Formula  Symmetry  System  Theory  Remark  Result  experimental value
VTiCN  R3m  [0001] axis strained uniaxially by -0.5%  GFN1-xTB (tight binding)  -  average volume per atom 8.7 Å³/atom  -
KLaTa2O6  P4/mmm  -  AM05+U  -  DOS near E_F (about ±0.2 eV) 0.284 states/eV per atom  -
HfZr3O8  Amm2  -  DFT-r2SCAN  -  average volume per atom 11.2 Å³/atom  -
MoSSe  -  two-dimensional (2D) nanosheet, +1.5% in-plane biaxial strain  GFN1-xTB (tight binding)  -  computed minimum direct energy gap 1.210 eV  -
Eu3GaO  Pm-3m  uniaxial [111] strain of +3%, laterally clamped  DFT-PBE  doubtful  DOS near E_F (about ±0.2 eV) 1.999 states/eV per atom; spin polarization near E_F 55.02 %  -
LiLaGeP2  Pmmm  in the LiLaSnP2 lattice  DFT-PBEsol  -  DOS near E_F (about ±0.2 eV) 0.306 states/eV per atom  -
MgZnO2  R-3m  -  DFT (LDA)  -  E_f -2.20 eV per atom  -
TiZrO4  R-3m  -  DFT-PBEsol  -  E_f -3.20 eV per atom  TiZrO4 (Pbcn): formation enthalpy = -2024.1 kJ/mol, or -3.4964 eV/atom (298 K)
MgZn2O3  Cm  -1.2% (100) biaxial strain  rigid-ion Morse (force field)  -  strain energy 1.901 meV per atom; average in-plane stress (σ_xx + σ_yy)/2 (tensile > 0) -2.143 GPa  -
FePtNi2  Pmma  -1.5% biaxial strain in the (100) plane  DFT-PBEsol  -  total magnetic moment per atom 1.17 μB per atom  -
hafnium titanate (HfTiO4)  I-4m2  -  DFT-PBEsol  -  average volume per atom 12.6 Å³/atom  -
In4Ga4SSe7  Pm  [010] axis strained uniaxially by -2.4%  r2SCAN+D3(BJ)  -  computed energy gap 1.13 eV  -